Simulation summary

compound  symmetry  case  functional  result
K6Te5  C2/m  -  DFT-PBE  heat of formation -0.86 eV per atom
Eu2Pd5AuH  Pmmm  -  r²SCAN+U  total-energy difference between valence configurations (trivalent minus divalent) 0.06 eV per ion; volume reduction of the trivalent state relative to the divalent state 2.7 %
MgAl₂Ge₂  P3̄m1  (011̄1)-oriented surface  DFT (r2SCAN)  surface energy 0.64 J m-2
BaGa₂Te₄  I4̄  -  hybrid DFT (HSE06)  theoretical band gap 2.30 eV